Calculations on TaPt8 [I4/mmm] (+1.6% uniaxial deformation along [100], cell otherwise fixed) with PET-OMat-S (machine-learned potential) yield a strain energy per atom of 4.327 meV/atom and a uniaxial stress σ (positive in tension) of 5.354 GPa.
With PET-MAD-S 1.6 (machine-learned potential), we obtain for LaPdGa2Al4 [P4/mmm] a lowest zone-centre optic mode frequency (negative when imaginary) of 74.89 cm^-1.